Task: estimate the r2SCAN+rVV10 result for the reaction Hf-O + NH3 → Hf-NH2 + H-O of one molecule with one Hf-O bond in amorphous-phase HfAl₂O₅ (at a typical 2 Å Hf–O bond (attacked Hf with CN = 7 to O, leaving O bound to 1 Al + 2 Hf, angles 103° and 121° to the bond), initial state with the molecule next to it) (remark: a learned potential made the glass).
Answer: Bader charge of the attacked Hf 2.60 e, Bader charge of the leaving O -1.42 e, Bader charge of the molecule's N -1.30 e and Bader charge of the transferred H 0.45 e

Task: estimate the r2SCAN+rVV10 result for the reaction Hf-O + H2 → Hf-H + H-O of one molecule with one Hf-O bond in amorphous-phase Hf₂Si₂O₅N₂ (at one 2.11 Å bond picked for a low product, with the attacked Hf bonded to 4 O and 2 N, and the leaving O to 3 Hf at angles of 91° and 122° to the bond, at the transition state) (remark: a learned potential made the glass).
Answer: Bader charge of the attacked Hf 2.44 e, Bader charge of the leaving O -1.23 e, Bader charge of the molecule's attacking H -0.32 e and Bader charge of the transferred H 0.27 e